Simulation summary

compound & symmetry & system & lab value & functional & result \\
\hline
monoclinic TaTe2 & C2/m & (20-1)-oriented surface & - & r2SCAN+rVV10 & surface formation energy 0.22 J/m² \\
chalcopyrite BeGeAs2 & - & - & - & HSE06+D3 & calculated Eg (direct) 1.60 eV; calculated band gap in the presence of spin-orbit coupling 1.10 eV; ρ_calc 5.08 g/cc; E_hull (compound itself excluded from the hull) -64 meV per atom \\
Mg3Ir2O9 & R-3c & - & - & r²SCAN & ΔEf -1.17 eV per atom \\
Tb3Al & Pm-3m & - & - & r²SCAN & ΔEf -0.23 eV per atom \\
BaGeO3 & P212121 & - & BaGeO3 (hexagonal): density 4.73 g/cm³ & r²SCAN & ρ_calc 5.00 g/cc; E_hull (compound itself excluded from the hull) 14 meV per atom; energy of cohesion 5.34 eV per atom \\
hexagonal FeInO3 & - & - & - & r²SCAN & net spin moment 0.00 Bohr magnetons per atom \\
TaPd12In3 & I4/mmm & (101)-oriented surface & - & r²SCAN & surface formation energy 1.48 J/m² \\
LiCu7 & Fm-3m & - & - & r²SCAN & cell volume per atom 11.5 Å³ per atom \\
TlIn2GaTe4 & I222 & - & - & r2SCAN+rVV10 & ρ_calc 6.70 g/cc; E_hull (compound itself excluded from the hull) 45 meV per atom; energy of cohesion 2.99 eV per atom \\
RbYSe2 & R-3m & - & - & r2SCAN+rVV10 & ρ_calc 4.57 g/cc; E_hull (compound itself excluded from the hull) -173 meV per atom; energy of cohesion 4.69 eV per atom \\
Sr15PbCo8Nb8O48 & F-43m & - & - & r2SCAN+U & B0 188 GPa \\
HgBiSb & P3m1 & - & - & r2SCAN+rVV10 & net spin moment 0.00 Bohr magnetons per atom \\
weberite-type Sm3TaO7 & Cmcm & - & - & HSE06 & cell volume per atom 14.0 Å³ per atom \\
In2S3 & R-3c & - & In2S3 (I41/amd): formation enthalpy -0.738 eV/atom & r2SCAN+rVV10 & ΔEf -0.76 eV per atom \\
MoAlB MAB phase & - & - & - & r²SCAN & elongation of the equilibrium crystal shape 1.03; flatness of the crystal's equilibrium form 1.19; area fraction of the dominant facet family in the Wulff shape 46 %; area-weighted mean surface energy from the Wulff construction 2.278 J/m²; 5 nm particle formation energy -0.269 eV per atom; sphericity of the equilibrium crystal shape 0.92 \\
La5CuAg4 & P4/mmm & (001)-oriented surface & - & r²SCAN & surface formation energy 0.97 J/m² \\